Calculated properties

Crystal	System	Theory	Remark	Result
fully OH-capped 4H-SiC(0001) surface, one OH per topmost Si	ordered monolayer of the aminosilane C15H36N2Si (O-H* + R-SiMe2(NMe2) → O-SiMe2R* + HNMe2, R = 11-aminoundecyl), 3.05 molecules per nm², 1 per cell	rev-vdW-DF2	not checked against measurements; on the hexagonally stacked one of this polytype's two terraces	SAM formation energy per molecule vs the unfunctionalized surface and gas-phase precursor (negative if exothermic) -0.97 eV; energy change per unit area on reaction of the gas with the uncoated surface (negative if energy is released) -3.0 eV/nm²
N substituting for O near the SiO2/Al0.25Ga0.75N interfaces on both polar faces	5.6 Å into the amorphous SiO2 from interface 1, the metal face, (0001), of Al0.25Ga0.75N against SiO2, at a site bonded to 2 Si	TASK	one site in one model; the same calculation in HSE06 missed its lab check	U_eff (q = 0) 1.96 eV